O vacancy near the o-Hf₀.₅Zr₀.₅O₂(100)/a-Al₂O₃ interface, at a depth of 5.1 Å in amorphous Al₂O₃ from interface 2, 3-fold coordinated by Al / HSE06 (remark: one site in one model; a lower structure may be missing; this method missed its lab check) / transition level above valence band of orthorhombic Hf0.5Zr0.5O2 (+2/0) 3.31 eV / transition level below conduction band of orthorhombic Hf0.5Zr0.5O2 (+2/0) 2.26 eV / transition level above valence band of amorphous Al2O3 (+2/0) 3.02 eV / transition level below conduction band of amorphous Al2O3 (+2/0) 2.42 eV
O vacancy with added H and F near the interface of orthorhombic Hf0.5Zr0.5O2(100) on amorphous SiO2, in o-Hf₀.₅Zr₀.₅O₂, 0.7 Å away from interface 1 / r²SCAN (remark: one site in one model; a metastable level in HSE06; its depth differs with its charge; the same calculation in HSE06 missed its lab check) / transition level above valence band of orthorhombic Hf0.5Zr0.5O2 (+1/0) 2.35 eV / transition level above valence band of orthorhombic Hf0.5Zr0.5O2 (0/-1) 4.42 eV